Calculated properties

crystal; symmetry; experiment; theory; result
LaSc2AlN4; Cmcm, no. 63; -; r2SCAN+rVV10; "density ρ 5.14 g/cm^3; cohesion energy 6.30 eV atom⁻¹"
GaCl3 (gallium(III) chloride); Cmce, no. 64; GaCl3 (phase not stated): density = 2.47 g/cm³ (298 K); optB86b-vdW; "density ρ 2.71 g/cm^3; signed distance to the hull of all other phases (positive above) -203 meV per atom"